## tetragonal SrHfAu2 [P4/mmm], on the lattice of SrHfPd2
WC results
remark: doubtful
average Fermi velocity: 3.881 10⁵ m/s

## rhombohedral CaCu2Sn [R-3m], on the lattice of CaPd2Sn
HSE06 results
remark: doubtful
average Fermi velocity: 9.641 10⁵ m/s

## tetragonal ZrS [P4/nmm], +1.6% biaxial strain in the (110) plane, other dimensions held
HSE12s results
remark: doubtful
average Fermi velocity: 4.879 10⁵ m/s

## rhombohedral CuSn2 [R-3m], on the lattice of AuSn2
WC results
remark: doubtful
average Fermi velocity: 9.023 10⁵ m/s

## orthorhombic ScInAuAl [Pmmm], on the lattice of ScInGaAl
revTPSS results
remark: doubtful
average Fermi velocity: 6.732 10⁵ m/s

## cubic PtAg3 [Pm-3m], +3% uniaxial strain along [111]
AM05 results
remark: doubtful
average Fermi velocity: 8.931 10⁵ m/s

## CaAg2Sn [P4/mmm]
r2SCAN results
remark: doubtful
average Fermi velocity: 8.852 10⁵ m/s

## tetragonal ordered PdIn0.5Al0.5 [P4/mmm]
HISS results
remark: doubtful
average Fermi velocity: 10.41 10⁵ m/s

## hexagonal Pt3Al [P-6m2]
LDA results
remark: doubtful
average Fermi velocity: 6.523 10⁵ m/s

## alpha-Ta2C, +3.6% shear strain between [11-20] and [1-100]
WC results
remark: doubtful
average Fermi velocity: 3.988 10⁵ m/s

## hexagonal Ba3Y [P-6m2]
LDA results
remark: doubtful
average Fermi velocity: 2.114 10⁵ m/s

## orthorhombic ordered W0.5Mo0.5Rh [Cmmm]
HSE06 results
remark: doubtful
average Fermi velocity: 7.157 10⁵ m/s

## Ag2AuIn [F-43m]
PBEsol results
remark: doubtful
average Fermi velocity: 13.21 10⁵ m/s

## InGaNBi [P3m1]
HSE06 results
remark: doubtful
average Fermi velocity: 10.40 10⁵ m/s

## cubic ZnRh2In [Fm-3m]
HISS results
remark: doubtful
average Fermi velocity: 9.484 10⁵ m/s

## tetragonal Ta2ZnAl [I4/mmm], on the lattice of Ta2AuAl
SCAN results
remark: doubtful
average Fermi velocity: 5.938 10⁵ m/s

## tetragonal YGaSi2 [P4/mmm]
HSE06 results
remark: doubtful
average Fermi velocity: 7.114 10⁵ m/s

## rhombohedral Sn3C [R-3m]
r2SCAN results
remark: doubtful
average Fermi velocity: 9.756 10⁵ m/s

## tetragonal HfZn3 [P4/mmm]
LDA results
remark: doubtful
average Fermi velocity: 6.537 10⁵ m/s

## tetragonal MgScGe2 [P4/mmm]
PBEsol results
remark: doubtful
average Fermi velocity: 6.688 10⁵ m/s

## BaCaPdGa [R3m]
TM results
remark: doubtful
average Fermi velocity: 2.949 10⁵ m/s

## monoclinic Al2In [C2/m]
optPBE-vdW results
remark: doubtful
average Fermi velocity: 12.73 10⁵ m/s

## tetragonal VAg [P4/nmm]
TM results
remark: doubtful
average Fermi velocity: 3.296 10⁵ m/s

## MgSn [Pm-3m], on the lattice of InSn
PBEsol results
remark: doubtful
average Fermi velocity: 12.14 10⁵ m/s

## orthorhombic AgCu3 [Pmmm]
r2SCAN results
remark: doubtful
average Fermi velocity: 9.822 10⁵ m/s

## rhombohedral LaBr2 [R3m], +1.2% biaxial strain in the (0001) plane
optB88-vdW results
average Fermi velocity: 0.958 10⁵ m/s
energy relative to the unstrained structure: 1.494 meV per atom
mean in-plane stress σ∥ (positive = tensile): 0.608 GPa

## Ba3Ca [P-6m2]
vdW-DF3-opt1 results
remark: doubtful
average Fermi velocity: 1.995 10⁵ m/s

## Sn2SiC [P3m1], -1% uniaxial strain along [0001]
PBEsol results
remark: doubtful
average Fermi velocity: 3.641 10⁵ m/s

## tetragonal Y2PdAg [P4/mmm], +2% biaxial strain in the (110) plane, other dimensions held
optB88-vdW results
remark: doubtful
average Fermi velocity: 4.553 10⁵ m/s
energy relative to the unstrained structure: 9.311 meV per atom

## monoclinic MoGeO2 [C2/m], -1% biaxial strain in the (010) plane
MGGAC results
average Fermi velocity: 6.596 10⁵ m/s

## tetragonal Li2In [I4/mmm], on the lattice of Mg2In
AM05 results
remark: doubtful
average Fermi velocity: 8.956 10⁵ m/s

## cubic Hf3Si [Pm-3m]
r2SCAN results
average Fermi velocity: 3.843 10⁵ m/s
direction-averaged Drude plasma frequency: 4.303 eV
directionally averaged resistivity–mean free path product: 13.28 10⁻¹⁶ Ω m²